First-principles data

Sc2Al3In3O12 (space group R3) | PBEsol | mass density 5.483 g/cm³ | average distance from each atom to its closest neighbor 1.956 Å | a-axis length 5.199 Å | c lattice constant 27.45 Å | mean bond length at the In site for 6-fold coordination 2.176 Å | mean bond length at the Al site for 6-fold coordination 1.954 Å
Mo₂AsP(100) surface (space group Pmn2₁), 4.9-Å-thick slab | WC | calculated band gap 0.0 eV
body-centered tetragonal In | r²SCAN | DOS within ~0.4 eV of EF 0.409 states/eV per atom
ZrB12 (space group Fm-3m) | PET-OMAD-S (machine-learned potential) | formation energy from the elements -0.2 eV per atom
YInScAlO6 (space group R3) | MACE-MPA-0 (machine-learned potential) | C44 76.26 GPa | highest Gamma-point phonon wavenumber of the calculated cell 634.3 cm-1 | ΔE_mix vs. R3 Y₂ScAlO₆ and R3 In₂ScAlO₆ 8.079 meV/atom | νH 0.288 | polycrystalline longitudinal sound velocity 7.036 km s⁻¹ | transverse elastic wave velocity in the polycrystal 3.837 km s⁻¹
Ca2Mg4AsN3 (space group Cm), neutral As vacancy, 50-atom cell | PBE (remark: doubtful: the moment doesn't fit the electron count, so bands are partly filled on this k-mesh) | net spin magnetisation per cell 0.889 μ_B | maximum local spin moment 0.027 μ_B
Ga₄Te₃Se (space group P3m1) | PBE+D3(BJ) | a-axis length 4.013 Å | c lattice constant 16.44 Å
CaMgHf₂P₄ (space group P4/mmm) | PBE (remark: doubtful) | DOS within ~0.4 eV of EF 0.272 states/eV per atom